First-principles data

| compound | system | method | remark | Ga 2p3/2 binding energy shift relative to Ga bonded to 3 C in gas-phase trimethylgallium [eV] |
|---|---|---|---|---|
| amorphous InGaZnO4 with a surface OH density of 6.9 nm⁻² | Ga atom (in CH3Ga; bonded to C, and to 3 O of the surface) of the adsorbed product of the step O-H* + O-GaMe2* → (O)2GaMe* + CH4 (earlier: GaMe3 binds at O-H and loses Me as CH4), coverage 0.86 per nm² | HSE06 ΔSCF on r2SCAN+rVV10 geometries | not checked against measurements; one small patch, and a learned potential made the glass; the surface is metastable, as it has a lower form; the product may have lower forms | -0.84 |